With AM05, we obtain for Co2MgSi2Zn3 (space group P3m1, #156) a D(E) averaged from about 0.4 eV below to about 0.4 eV above EF of 0.306 states/eV per atom.